DFT results

HgBi2 in I4/mmm, #139; r2SCAN+rVV10; ΔHf 0.14 eV per atom
CsRbHgF6 in P3m1, #156; r²SCAN; modulus of the rubidium nuclear quadrupole coupling e²Qq/h 2.43 MHz; frequency of the uppermost Rb NQR line 1.22 MHz
Hf2SnC in R3m; r²SCAN; density of states at the Fermi energy including spin-orbit interaction 0.33 per eV per atom
hcp lanthanum; r²SCAN; 5d orbital population per La atom (occupied states) 2.2; La 5d-band center vs. EF (occupied states) -0.89 eV; 4f orbital population per La atom (occupied states) 0.1; La 4f-band center vs. EF (occupied states) -0.60 eV
chromium tetrafluoride (CrF4) in I41md, #109; r2SCAN+U; energy above the convex hull 12 meV per atom; mass per unit volume 3.56 g cm⁻³; vs experimental value: CrF4 (amorphous): density = 2.89 g/cm³
YPtSi in I41md, #109; r²SCAN; cell volume per atom 20.0 Å^3/atom
cerium fluorosulfide (CeSF) in P4/nmm, #129; r²SCAN; electron density-of-states effective mass 0.29 m0; conduction band effective density of states Nc at 300 K 4e+18 cm⁻³; E(next same-spin CB) − E(lowest CB) 0.51 eV; absolute energy difference between the majority- and minority-spin conduction band edges 0.22 eV; mh 3.0 m0; density of states effective mass of holes 2.9 m0
TbHoCl3 in C2/m; r2SCAN+rVV10; b-axis electron effective mass 0.87 m0; electron effective mass me* at 6° from c 1.4 m0; effective electron mass at 6° to the a* axis 6.5 m0
C16H10 in P21/c, #14; r2SCAN+rVV10 shifted to the HSE06 gap; threshold energy for direct absorption of 1 per micrometer 2.99 eV; calculated absorption onset relative to the band gap 0.03 eV; threshold energy for direct absorption of 10 per micrometer 3.05 eV; direct absorption coefficient at 589 nm 0.00 per μm; ideal PCE at 0.5 μm absorber thickness (direct transitions only) 4.6 %
Sr2B5O9(OH)·H2O in P1, #1; r²SCAN; energy above the convex hull 0.0 meV per atom; E_coh 5.98 eV per atom; mass per unit volume 3.23 g cm⁻³
C13H15NO2 in P-1, #2; r2SCAN+rVV10; elastic constant C11 22.2 GPa; elastic constant C12 9.6 GPa; elastic constant C13 12.1 GPa; elastic constant C22 17.4 GPa; elastic constant C23 8.6 GPa; elastic constant C33 31.5 GPa
La3Al2VO9 in C2/m, #12; r2SCAN+U; hole effective mass at 12° from [10−1] 7.4 m0; effective hole mass along a direction tilted 23° from the normal to the a–b plane 23 m0; b-axis hole mass mh,b 23 m0
TlAg2SbCl6 in R-3, #148; r2SCAN+rVV10; VB1–VB2 splitting 0.46 eV
AgZn4Al in C2/c, #15; r²SCAN; unscreened Drude plasma energy 7.21 eV; lowest of the three principal unscreened plasma energies 6.82 eV; energy of the lowest plasmon mode 11.84 eV; plasmonic figure of merit −ε′/ε″ at 633 nm 0.45; total solar absorptance of an opaque surface 24 %; luminous transmittance of a 10 nm thick film 10 %
strontium manganite (SrMnO3) in P63mc, #186; r2SCAN+U; ΔHf -2.50 eV per atom
KCdAs in P4/nmm; r2SCAN+rVV10; 4p orbital population per As atom (occupied states) 4.7; centre of gravity of the occupied As 4p states with respect to the top of the valence band -1.96 eV